We ran vdW-DF2 on CaCl₂O₂Pb₂ [C2/m, no. 12] and found that its m_e* is 0.62 mₑ.